Si₂CN₄ (Aea2)
functional: DFT (PBEsol)
energy of formation: -0.7 eV/atom